Calculated properties

crystal  symmetry  system  method  result
rhombohedral As₂Te₂S  #166  -  r²SCAN+rVV10  calculated Kane energy parameter of the lowest vertical band-to-band transition 1.19 eV
Mg6Ni16Ge7  Fm-3m  -  r²SCAN, at 300 K with vibrations  V(300 K) from r2SCAN with phonon contributions 13.06 Å³/atom
B1 yttrium nitride  -  -  derived from AMSET without the carriers' screening of phonons (r²SCAN's bands fitted to HSE06's, with spin-orbit coupling), and from the phonons' Boltzmann equation (r²SCAN)  figure of merit zT at 600 K and optimal electron doping, with κ_l scaled from its 300 K value 0.079
perovskite TlCrO₃  -  -  hybrid DFT (HSE06)  strongest IR peak position in HSE06 425 1/cm; IR intensity of the strongest mode (HSE06) 849 km/mol per formula unit; ΣI_IR/V (all modes, HSE06) 79.66 km/mol per Å³; fraction of the total IR intensity in the strongest line (HSE06) 19 %; highest zone-centre vibrational wavenumber from HSE06, excluding the LO shift 667 1/cm
Ta3B4  Immm  -  DFT (r2SCAN)  calculated energy band gap 0.0 eV
orthorhombic Y₃SiN  #63  -  DFT (r2SCAN)  E_f -1.1 eV/atom
tetragonal TiV₃C₄  #139  -  r²SCAN, from the Fermi surface  mean free-carrier plasma frequency ω_pl 5.09 eV
triclinic LiCrMo₂O₈  #2  -  r²SCAN+U  E_f -2.1 eV/atom
tetragonal PbTe₃  #123  -  r²SCAN+rVV10  B_0 49 GPa
monoclinic rubidium tantalate  #12  -  G0W0@r²SCAN, with spin-orbit coupling where it matters, at 300 K  conduction-band density of states mass from G₀W₀ 4.14 m_e
tetragonal ScCu₂  #139  -  r²SCAN with the coupling to phonons  Sommerfeld coefficient γ (r2SCAN, SOC-corrected where applicable) 3.23 mJ/(mol K²)
Co3Te8  R-3  -  Meep, on r²SCAN  ER of the wire-grid polarizer (WGP) at 193 nm 22.6 dB; wire-grid polarizer transmittance at 193 nm 27 %
ZnMnFe4O8  F-43m  (100) surface  r²SCAN+U  E_surf 1.2 J/m²
β-zinc pyrophosphate  #12  -  DFT (r2SCAN)  magnetic moment per atom 0.0 Bohr magnetons per atom
La2Te  Pnma  -  DFT (r2SCAN)  magnetic moment per atom 0.0 Bohr magnetons per atom
Sr5V3O13  P63/m  -  r²SCAN, with HSE06's ε∞  static relative permittivity 10